Relaxed structures from a DFT study of the etch step (*O)SiF3 + HCl(g) → *OH + SiClF3(g) (HCl breaking the last Si-O back bond; once the site has reacted with 2 HF) on α-cristobalite SiO2(101) with 4.9 NH2 per nm²

They can include metastable forms, forms that only their symmetry keeps from distorting, and reference structures, such as a clean host or a free molecule. Many lattices were held, and may come from another functional. Learned potentials proposed many of the starting structures, and made any amorphous part.

A slab (3 F, 24 H, 7 N, 56 O and 32 Si atoms), relaxed in r2SCAN+rVV10 with the first 40 atoms held:
122
Lattice="12.8567 0 0 -2.0524 12.6918 0 0 0 25" pbc="T T F"
H 7.08 2.814 6
H 3.353 5.987 6
H -0.375 9.16 6
H 8.755 12.333 6
H 1.73 0.184 6.474
H 10.859 3.357 6.474
H 7.132 6.53 6.474
H 3.405 9.703 6.474
O 5.86 1.102 7.332
O 2.133 4.275 7.332
O 11.262 7.448 7.332
O 7.535 10.621 7.332
Si 6.589 2.542 7.355
Si 2.862 5.715 7.355
Si -0.866 8.888 7.355
Si 8.264 12.061 7.355
Si 2.254 0.295 7.843
O 9.267 0.518 7.774
Si 11.383 3.467 7.843
O 5.539 3.691 7.774
Si 7.656 6.64 7.843
O 1.812 6.864 7.774
Si 3.929 9.813 7.843
O 10.941 10.037 7.774
O 0 2.816 7.898
O 9.129 5.989 7.898
O 5.402 9.162 7.898
O 1.675 12.335 7.898
Si 5.232 0.017 8.345
O 2.383 1.84 8.29
Si 1.505 3.19 8.345
O 11.512 5.013 8.29
Si 10.634 6.363 8.345
O 7.785 8.186 8.29
Si 6.907 9.536 8.345
O 4.058 11.358 8.29
O 7.806 2.577 8.414
O 4.078 5.75 8.414
O 0.351 8.923 8.414
O 9.481 12.096 8.414
Si 9.101 1.72 8.845
O 10.408 2.668 8.874
Si 5.375 4.893 8.851
O 6.681 5.847 8.866
Si 1.648 8.065 8.852
O 2.956 9.019 8.865
Si 10.778 11.237 8.853
O -0.774 12.192 8.865
O 5.285 0.615 9.845
O 1.556 3.866 9.806
O 10.667 7.026 9.813
O 6.976 10.152 9.829
O 8.872 1.128 10.349
O 5.177 4.321 10.347
O 1.445 7.495 10.348
O 10.558 10.679 10.352
H 5.454 11.945 10.906
Si 4.6 0.456 11.309
O 0.242 2.22 11.324
Si 0.971 3.662 11.29
O 9.22 5.457 11.319
Si 10.049 6.846 11.288
Si 6.326 9.966 11.292
O 1.745 11.738 11.32
O 5.528 8.571 11.405
O 5.275 11.196 11.493
O 3.605 1.708 11.556
O -0.082 4.844 11.612
O 9.053 8.076 11.612
O 11.025 0.739 11.826
Si 9.569 1.409 11.785
Si 5.751 4.496 11.85
Si 2.001 7.696 11.856
Si -1.715 10.858 11.853
O 7.23 3.858 11.963
O 3.472 7.04 11.987
O -0.268 10.159 11.962
O 9.652 2.974 12.15
Si 12.526 1.11 12.346
Si 8.74 4.308 12.347
O 5.858 6.058 12.27
O 2.119 9.255 12.264
O -1.555 12.417 12.262
O 2.163 3.718 12.377
O 11.245 6.825 12.374
Si 4.991 7.419 12.41
O 7.5 10.038 12.401
Si 1.24 10.619 12.382
O 5.707 0.526 12.49
H 4.242 12.447 12.527
Si 3.439 2.788 12.766
Si -0.3 5.957 12.781
Si 8.823 9.168 12.797
O 8.665 0.657 12.915
O 4.768 3.716 12.87
O 0.999 6.925 12.871
O 10.117 10.139 12.886
N -0.214 1.737 13.923
N 8.972 4.895 13.931
N 1.399 11.258 13.938
N 5.208 7.996 14.006
H -0.401 2.725 14.076
H 8.779 5.881 14.095
H 1.343 12.26 14.083
H 4.85 8.921 14.212
N 3.162 2.017 14.253
N -0.557 5.192 14.282
N 8.568 8.387 14.289
Si 8.721 0.022 14.362
H 11.325 5.081 14.542
H 7.592 8.276 14.547
F 5.655 11.524 14.509
H 2.198 1.928 14.553
H 12.31 1.179 14.698
H 8.627 4.339 14.703
H 1.092 10.743 14.748
F 8.104 12.191 14.747
H 4.959 7.366 14.757
H 3.801 2.144 15.021
H 0.009 5.463 15.072
H 9.126 8.671 15.081
F 8.339 1.094 15.451

A slab (1 Cl, 3 F, 25 H, 7 N, 56 O and 32 Si atoms), relaxed in r2SCAN+rVV10 with the first 40 atoms held:
124
Lattice="12.8567 0 0 -2.0524 12.6918 0 0 0 25" pbc="T T F"
H 7.08 2.814 6
H 3.353 5.987 6
H -0.375 9.16 6
H 8.755 12.333 6
H 1.73 0.184 6.474
H 10.859 3.357 6.474
H 7.132 6.53 6.474
H 3.405 9.703 6.474
O 5.86 1.102 7.332
O 2.133 4.275 7.332
O 11.262 7.448 7.332
O 7.535 10.621 7.332
Si 6.589 2.542 7.355
Si 2.862 5.715 7.355
Si -0.866 8.888 7.355
Si 8.264 12.061 7.355
Si 2.254 0.295 7.843
O 9.267 0.518 7.774
Si 11.383 3.467 7.843
O 5.539 3.691 7.774
Si 7.656 6.64 7.843
O 1.812 6.864 7.774
Si 3.929 9.813 7.843
O 10.941 10.037 7.774
O 0 2.816 7.898
O 9.129 5.989 7.898
O 5.402 9.162 7.898
O 1.675 12.335 7.898
Si 5.232 0.017 8.345
O 2.383 1.84 8.29
Si 1.505 3.19 8.345
O 11.512 5.013 8.29
Si 10.634 6.363 8.345
O 7.785 8.186 8.29
Si 6.907 9.536 8.345
O 4.058 11.358 8.29
O 7.806 2.577 8.414
O 4.078 5.75 8.414
O 0.351 8.923 8.414
O 9.481 12.096 8.414
Si 9.102 1.719 8.842
Si 5.373 4.889 8.849
Si 1.653 8.066 8.847
O 10.408 2.672 8.868
O 6.681 5.843 8.868
O 2.956 9.021 8.865
Si 10.78 11.241 8.85
O -0.773 12.193 8.866
O 5.286 0.634 9.842
O 1.571 3.837 9.815
O 10.637 6.978 9.849
O 6.921 10.189 9.819
O 8.894 1.114 10.327
O 5.146 4.286 10.328
O 1.463 7.489 10.339
O 10.583 10.682 10.359
Si 4.542 0.38 11.248
O 1.67 11.672 11.172
O 0.196 2.2 11.316
Si 0.971 3.621 11.291
O 5.748 8.324 11.259
Si 6.288 9.85 11.263
O 9.325 5.318 11.408
Si 10.104 6.723 11.353
O 3.517 1.6 11.533
O -0.03 4.834 11.617
O 5.033 10.753 11.682
Si 9.541 1.328 11.785
Si 5.751 4.368 11.826
Si 2.046 7.675 11.837
O 9.069 7.921 11.758
H 5.048 11.711 11.815
O 11.001 0.655 11.867
O 7.231 3.729 11.86
Si -1.702 10.877 11.862
O 3.532 7.053 11.951
O -0.275 10.158 12.036
O 9.636 2.869 12.229
O 2.143 9.238 12.248
O 5.843 5.903 12.319
Si 5.081 7.32 12.34
O 7.514 10.013 12.326
Si 1.267 10.592 12.316
O -1.548 12.425 12.297
O 5.652 0.305 12.449
Si 12.488 1.104 12.362
O 2.161 3.646 12.388
Si 8.695 4.197 12.399
O 11.304 6.775 12.428
Si 8.83 9.18 12.714
O 8.567 0.511 12.815
Si 3.417 2.681 12.75
O 4.785 3.544 12.828
Si -0.23 5.915 12.821
O 1.067 6.898 12.853
O 10.102 10.142 12.87
H 3.253 12.421 13.163
N 1.613 11.339 13.814
N -0.256 1.765 13.925
N 5.362 7.992 13.903
H 12.319 2.74 14.04
N 8.557 4.783 13.965
H 1.185 12.239 14.029
H 4.974 8.92 14.051
N 3.145 1.904 14.241
Si 8.057 0.555 14.314
N -0.456 5.116 14.298
H 7.483 8.159 14.321
N 8.43 8.58 14.355
H 2.174 1.87 14.54
H 9.256 5.34 14.458
H 7.989 4.276 14.629
H 1.653 10.763 14.644
F 5.14 11.975 14.643
H 12.254 1.221 14.705
F 7.209 1.833 14.653
H 5.089 7.403 14.681
H 0.389 4.907 14.816
H 9.129 7.869 14.844
H 11.725 5.561 14.929
H 3.763 2.107 15.013
H 8.37 9.356 15.015
F 9.274 0.535 15.315
Cl 10.187 6.859 15.926

A slab (3 F, 24 H, 7 N, 56 O and 32 Si atoms), relaxed in r2SCAN+rVV10 with the first 40 atoms held:
122
Lattice="12.8567 0 0 -2.0524 12.6918 0 0 0 25" pbc="T T F"
H 7.08 2.814 6
H 3.353 5.987 6
H -0.375 9.16 6
H 8.755 12.333 6
H 1.73 0.184 6.474
H 10.859 3.357 6.474
H 7.132 6.53 6.474
H 3.405 9.703 6.474
O 5.86 1.102 7.332
O 2.133 4.275 7.332
O 11.262 7.448 7.332
O 7.535 10.621 7.332
Si 6.589 2.542 7.355
Si 2.862 5.715 7.355
Si -0.866 8.888 7.355
Si 8.264 12.061 7.355
Si 2.254 0.295 7.843
O 9.267 0.518 7.774
Si 11.383 3.467 7.843
O 5.539 3.691 7.774
Si 7.656 6.64 7.843
O 1.812 6.864 7.774
Si 3.929 9.813 7.843
O 10.941 10.037 7.774
O 0 2.816 7.898
O 9.129 5.989 7.898
O 5.402 9.162 7.898
O 1.675 12.335 7.898
Si 5.232 0.017 8.345
O 2.383 1.84 8.29
Si 1.505 3.19 8.345
O 11.512 5.013 8.29
Si 10.634 6.363 8.345
O 7.785 8.186 8.29
Si 6.907 9.536 8.345
O 4.058 11.358 8.29
O 7.806 2.577 8.414
O 4.078 5.75 8.414
O 0.351 8.923 8.414
O 9.481 12.096 8.414
Si 9.103 1.722 8.841
Si 1.648 8.065 8.847
O 10.409 2.673 8.871
Si 5.376 4.893 8.852
O 6.684 5.843 8.867
O 2.955 9.016 8.867
Si 10.779 11.238 8.854
O -0.775 12.194 8.865
O 5.282 0.628 9.844
O 1.546 3.841 9.818
O 10.676 7.004 9.822
O 6.922 10.168 9.83
O 8.894 1.145 10.34
O 5.169 4.319 10.348
O 1.425 7.485 10.338
O 10.58 10.673 10.357
Si 4.535 0.375 11.249
O 1.676 11.658 11.183
O 0.2 2.175 11.322
Si 0.951 3.608 11.293
O 9.28 5.369 11.323
Si 10.071 6.783 11.296
O 5.697 8.323 11.265
Si 6.302 9.828 11.284
O 3.502 1.596 11.516
O -0.09 4.793 11.633
O 9.057 7.991 11.63
O 5.059 10.77 11.691
Si 9.529 1.357 11.801
Si 2.013 7.65 11.834
H 5.13 11.725 11.81
O 10.982 0.683 11.906
O 7.234 3.806 11.935
Si 5.738 4.409 11.86
O 3.488 7.005 11.919
Si -1.734 10.836 11.874
O -0.285 10.145 12.04
O 9.62 2.901 12.264
O 2.117 9.207 12.266
Si 1.255 10.575 12.319
O -1.578 12.391 12.303
Si 12.491 1.084 12.372
O 2.148 3.643 12.382
Si 8.732 4.264 12.368
O 5.801 5.931 12.4
O 11.268 6.792 12.381
Si 5.015 7.344 12.358
O 7.498 9.955 12.369
O 5.636 0.331 12.459
Si 3.405 2.676 12.734
O 8.542 0.555 12.832
O 4.77 3.543 12.824
Si -0.284 5.919 12.791
Si 8.811 9.105 12.79
O 1.033 6.864 12.861
O 10.094 10.094 12.882
H 3.267 12.419 13.161
N 1.609 11.318 13.819
N -0.212 1.741 13.937
N 8.909 4.899 13.94
N 5.18 8.078 13.896
H 4.895 9.05 13.951
H 1.2 12.228 14.03
H -0.391 2.737 14.055
H 8.745 5.896 14.064
N 3.146 1.882 14.222
Si 8.032 0.681 14.327
N -0.542 5.175 14.303
N 8.56 8.339 14.294
H 2.176 1.838 14.52
F 7.242 2.013 14.609
H 11.341 5.081 14.575
H 7.582 8.24 14.554
H 1.649 10.744 14.649
H 12.249 1.226 14.712
H 8.488 4.384 14.702
H 4.805 7.575 14.689
F 5.068 12.159 14.728
H 3.76 2.106 14.992
H 0.037 5.438 15.085
H 9.118 8.63 15.083
F 9.248 0.69 15.333
